r2SCAN+rVV10 predicts that the band of the O-H stretch of hydrogen-bonded OH bonded to Hf and Si (one mode per cell) at the reacting site before the step O-HfCl3* + MeOH → O-HfCl2(OMe)* + HCl (earlier: HfCl4 binds at O-H and loses Cl as HCl) on Q³ α-cristobalite SiO$_2$(101) surface (4.9 SiOH nm⁻²) (simulation cell of 1.6 nm²) (remark: not checked against measurements) has an integrated IR absorption intensity per cell, polarised along the surface normal of 0.5 km/mol.